First-principles data

Sc3B3N (space group C2/m), (13-2) face by PBEsol -> work function 3.4 eV
Mg4Ta2WO12 (space group R-3), temperature: 300 by r²SCAN -> lattice thermal conductivity in its best direction at 300 K by the Boltzmann equation in r2SCAN 6.79 W/(m K), mean lattice thermal conductivity with one isotope of each element at 300 K by the Boltzmann equation in r2SCAN 6.66 W/(m K), share of the heat-carrying phonons' scattering that is by four-phonon collisions at 300 K by the Boltzmann equation in r2SCAN 3.1 %, free path beyond which half of the heat is carried at 300 K by the Boltzmann equation in r2SCAN 61.8 nm, lattice thermal conductivity along a at 300 K by the Boltzmann equation in r2SCAN 6.55 W/(m K), lattice thermal conductivity along b at 300 K by the Boltzmann equation in r2SCAN 6.55 W/(m K)